Computed values

According to DFT (r2SCAN), GaNbZr (P6$_3$/mmc, no. 194) has a shear modulus G of 72 GPa and an elastic modulus (E) of 185 GPa.

According to DFT (r2SCAN), Zr2Zn2In (Cmmm) has a shear modulus G of 66 GPa and an elastic modulus (E) of 164 GPa.

At the r²SCAN+rVV10 level, ordered In$_{0.75}$Al$_{0.25}$As (P$\bar{4}$3m, no. 215) shows a shear modulus G of 32 GPa and an elastic modulus (E) of 82 GPa.

At the DFT (r2SCAN) level, Tl2GeF6 (Fm-3m) shows a shear modulus G of 7 GPa and an elastic modulus (E) of 18 GPa.

According to r²SCAN+rVV10, In$_{31}$RhS$_{32}$Te$_{16}$ (P1, no. 1) has a shear modulus G of 13 GPa and an elastic modulus (E) of 31 GPa.

At the DFT (r2SCAN) level, LiNi$_4$O$_5$ (C2/m, no. 12) shows a shear modulus G of 97 GPa and an elastic modulus (E) of 248 GPa.

According to DFT (r2SCAN), Ta$_6$Zn$_7$ (R$\bar{3}$m, no. 166) has a shear modulus G of 112 GPa and an elastic modulus (E) of 278 GPa.

At the r²SCAN+rVV10 level, NaTl3Se4 (P4/mcc) shows a shear modulus G of 14 GPa and an elastic modulus (E) of 36 GPa.